According to r2SCAN, Y2NiSi3 (space group #20) has a formation energy per atom of -0.89 eV per atom. At the DD-r2SCANH with spin-orbit coupling level, NbO2F (space group #152) shows a bandgap difference (lowest direct − fundamental, DD-r2SCANH) of 0.18 eV. At the r2SCAN level, CaFe2Si2 (space group #139) shows a N(EF) of 0.40 per eV per atom. At the r2SCAN level, CsRuO3 (space group #57) shows a formation energy per atom of -1.14 eV per atom.